HSE06 on r2SCAN+rVV10 geometries run on m-ZrO₂ (001) slab in vacuum (P21/c, 6 cation layers), with 1 × (O replaced by NH) on each face per 27 Å² cell (remark: not checked against measurements; sensitive to the arrangement of H) finished: magnitude of the vacuum-level step across the film = 0.00 eV, ionization potential change ΔI compared with the bare slab (bulk valence band top to vacuum level, both faces averaged) = -0.97 eV
LDA on r2SCAN+rVV10 geometries run on free-standing (001) slab of tetragonal (P42/nmc) HfO₂ with 6 cation layers, indexed on a 3.6 × 3.6 × 5.2 Å cell, with 2 NH3 taken up on each face per 25 Å² cell (remark: not checked against measurements; it may have no barrier to the lower form; sensitive to the arrangement of H; only metastable) finished: magnitude of the vacuum-level step across the film = 0.01 eV